When a sheet of La2TeI2 (space group R-3m) (2 layers) is calculated with PBE+D3(BJ), the calculated energy band gap is 0.00 eV. We ran PBEsol on the (11-20) surface plane of InGaMgO<sub>4</sub> (space group R3m, #160) (6.7 Å film) and found that its CBM depth below vacuum is 4.32 eV.